When CaPt2ScTa (#119) is calculated with PET-MAD-S 1.6 (machine-learned potential), the G_H is 39.89 GPa, the Young's modulus E in the Hill approximation is 106.5 GPa, the elastic stiffness c11 is 178.2 GPa, the elastic stiffness c12 is 74.73 GPa, the elastic stiffness c13 is 85.39 GPa and the elastic stiffness c33 is 129.2 GPa.

We ran DFT-HSE06 on AsCa4Sb (#123) and found that its mean atomic volume is 31.0 A^3/atom.

When NiAs-type CuSn ((0001) in-plane biaxial strain of -1%) is calculated with DFT-r2SCAN, the out-of-plane strain ε_⊥ for the (0001) orientation is 0.776 %.

When Mo4NbPt2Ru (#115) is calculated with HISS, the calculated band gap is 0.00 eV.

We ran AM05 on BiLaO6Sr2 (#148) (cell parameters taken from Ca2LaBiO6) and found that its calculated minimum direct band gap is 2.177 eV.

When hexagonal Sb2Te (#164) ((0001) in-plane biaxial strain of +1%) is calculated with rVV10, the electronic density of states near the Fermi level (within about 0.2 eV) is 0.053 states/eV per atom, the strain energy is 1.372 meV/atom and the mean in-plane normal stress in the tension-positive convention is 0.674 GPa.

We ran MS2 on GeHfIrLi (#216) and found that its mean atomic volume is 14.8 A^3/atom.

When Tl2VF6 (Fm-3m) (+1.6% uniaxial strain along [111], other dimensions held) is calculated with DFT-PBEsol (remark: without LO-TO splitting), the top zone-centre optical mode is 579 cm-1.